Simulation summary

Compound; Symmetry; Case; expt.; Functional; Result
Ca2MnFeO5; Pmc21; -; -; DFT-r2SCAN; "density ρ 4.08 g cm⁻³; formation energy ΔE_cp relative to the most competing phases 10 meV/atom; cohesive energy 5.45 eV/atom"
stannite-type copper manganese tin sulfide; -; -; density = 4.38 g/cm³ (tetragonal); DFT-r2SCAN; "density ρ 4.38 g cm⁻³; formation energy ΔE_cp relative to the most competing phases 7 meV/atom; cohesive energy 3.87 eV/atom"
YbPtGa2; Cmcm; -; -; DFT-PBE; "density ρ 11.12 g cm⁻³; formation energy ΔE_cp relative to the most competing phases -9 meV/atom; cohesive energy 3.94 eV/atom; DOS(E_F) 0.95 per eV per atom"
CeNi3In2; P6/mmm; -; -; DFT-PBE; "density ρ 8.38 g cm⁻³; formation energy ΔE_cp relative to the most competing phases 109 meV/atom; cohesive energy 4.13 eV/atom; DOS(E_F) 1.27 per eV per atom"
MgBe(SO4)2; C2; -; -; DFT-r2SCAN; "density ρ 2.30 g cm⁻³; formation energy ΔE_cp relative to the most competing phases 41 meV/atom; cohesive energy 4.86 eV/atom"
CeIr5Ge2; Immm; -; -; DFT-r2SCAN; "density ρ 15.57 g cm⁻³; formation energy ΔE_cp relative to the most competing phases 59 meV/atom; cohesive energy 6.40 eV/atom; DOS(E_F) 0.66 per eV per atom"
KNa4CuO3; P4mm; -; -; DFT-r2SCAN; "density ρ 2.86 g cm⁻³; formation energy ΔE_cp relative to the most competing phases 33 meV/atom"
NaLi3Zn2O4; C2; -; -; DFT-r2SCAN; "density ρ 3.72 g cm⁻³; formation energy ΔE_cp relative to the most competing phases 41 meV/atom; cohesive energy 3.76 eV/atom"
BeCN2; Cm; -; -; r2SCAN+rVV10; "density ρ 2.23 g cm⁻³; formation energy ΔE_cp relative to the most competing phases 26 meV/atom; cohesive energy 5.84 eV/atom"
Ti2VMnOs4; P4/mmm; -; -; DFT-r2SCAN; "density ρ 14.15 g cm⁻³; formation energy ΔE_cp relative to the most competing phases 51 meV/atom; cohesive energy 6.69 eV/atom; DOS(E_F) 0.44 per eV per atom"
Li4Ba3As4; Immm; -; -; DFT-r2SCAN; "density ρ 4.58 g cm⁻³; formation energy ΔE_cp relative to the most competing phases -3 meV/atom; cohesive energy 3.29 eV/atom"
wurtzite-stannite copper zinc germanium sulfide; -; -; density = 4.346 g/cm³ (wurtz-stannite, 300 K, X-ray); DFT-r2SCAN; "density ρ 4.41 g cm⁻³; formation energy ΔE_cp relative to the most competing phases 6 meV/atom; cohesive energy 3.68 eV/atom"
PI4Cl3; P-1; -; -; r2SCAN+D4; density ρ 3.35 g cm⁻³
MnCrO3(OH); Pm; -; -; r2SCAN+U; "density ρ 4.83 g cm⁻³; formation energy ΔE_cp relative to the most competing phases 16 meV/atom"
K2HgRuCl6; Fm-3m; -; -; r2SCAN+rVV10; "density ρ 3.74 g cm⁻³; formation energy ΔE_cp relative to the most competing phases 134 meV/atom; cohesive energy 3.01 eV/atom; DOS(E_F) 0.15 per eV per atom"
LiScVO4; Imma; -; -; r2SCAN+U; "density ρ 3.59 g cm⁻³; formation energy ΔE_cp relative to the most competing phases 68 meV/atom"
GdInCl6; R-3; -; -; DFT-r2SCAN; "density ρ 3.73 g cm⁻³; formation energy ΔE_cp relative to the most competing phases 52 meV/atom; cohesive energy 3.72 eV/atom"
cobalt(II) selenide; P-3m1; -; "CoSe (P63/mmc): cohesive energy = 721 kJ/mol, or 3.74 eV per atom (heats of formation); CoSe (phase not stated): density = 7.65 g/cm³ (hexagonal)"; DFT-r2SCAN; "density ρ 5.23 g cm⁻³; formation energy ΔE_cp relative to the most competing phases 67 meV/atom; cohesive energy 3.86 eV/atom"
NiTcO3; P-1; -; -; r2SCAN+U; "density ρ 6.58 g cm⁻³; formation energy ΔE_cp relative to the most competing phases 28 meV/atom"
rock-salt zirconium nitride; -; -; density = 7.35 g/cm³ (theoretical full density), cohesive energy = 7.52 eV per atom (NaCl type); DFT-r2SCAN; "density ρ 7.25 g cm⁻³; cohesive energy 7.18 eV/atom; DOS(E_F) 0.32 per eV per atom"
BeF2; I4132; -; "BeF2 (amorphous): density = 1.986 g/cm³ (298 K); BeF2 (phase not stated): cohesive energy = 5.13 eV per atom (heats of formation)"; DFT-r2SCAN; "density ρ 1.11 g cm⁻³; cohesive energy 5.25 eV/atom"
CaGeO2(OH)2; P21/c; -; -; DFT-PBE; "density ρ 3.96 g cm⁻³; formation energy ΔE_cp relative to the most competing phases 129 meV/atom; cohesive energy 4.54 eV/atom"
NiFeSe2; P4/nmm; -; -; DFT-r2SCAN; "density ρ 5.46 g cm⁻³; cohesive energy 3.91 eV/atom; DOS(E_F) 0.548 per eV per atom"
Ru2Os3IrZn2; P-6m2; no spin; -; DFT-PBE; "density ρ 16.10 g cm⁻³; cohesive energy 6.08 eV/atom; DOS(E_F) 0.63 per eV per atom"
VRh4Pt4; I4/mmm; -; -; DFT-r2SCAN; "density ρ 16.08 g cm⁻³; formation energy ΔE_cp relative to the most competing phases -63 meV/atom; cohesive energy 5.77 eV/atom; DOS(E_F) 0.76 per eV per atom"
Rb2DyCuSe3; R-3m; -; -; DFT-r2SCAN; "density ρ 5.25 g cm⁻³; formation energy ΔE_cp relative to the most competing phases 20 meV/atom"
arsenopyrite-type RuSbTe; -; -; density = 8.87 g/cm³ (arsenopyrite type, 298 K, X-ray density); DFT-r2SCAN; "density ρ 8.70 g cm⁻³; cohesive energy 4.06 eV/atom"
Ca3Cu2Pb2As4; P-3m1; -; -; r2SCAN+rVV10; "density ρ 6.10 g cm⁻³; formation energy ΔE_cp relative to the most competing phases 1 meV/atom; cohesive energy 3.84 eV/atom; DOS(E_F) 0.05 per eV per atom"
CaHgO2; R-3m; -; -; r2SCAN+rVV10; "density ρ 6.68 g cm⁻³; formation energy ΔE_cp relative to the most competing phases -90 meV/atom; cohesive energy 4.12 eV/atom"
Tl2SrCl4; P4/mmm; -; -; r2SCAN+rVV10; "density ρ 5.48 g cm⁻³; formation energy ΔE_cp relative to the most competing phases 80 meV/atom; cohesive energy 3.58 eV/atom"
potassium manganese chloride; Pnma; -; KMnCl3 (tetragonal perovskite): density = 2.67 g/cm³ (flotation in toluene); r2SCAN+rVV10; "density ρ 2.81 g cm⁻³; formation energy ΔE_cp relative to the most competing phases -23 meV/atom; cohesive energy 3.63 eV/atom"
YCoC2; Amm2; -; -; DFT-r2SCAN; "density ρ 5.98 g cm⁻³; formation energy ΔE_cp relative to the most competing phases 5 meV/atom; cohesive energy 6.40 eV/atom; DOS(E_F) 0.35 per eV per atom"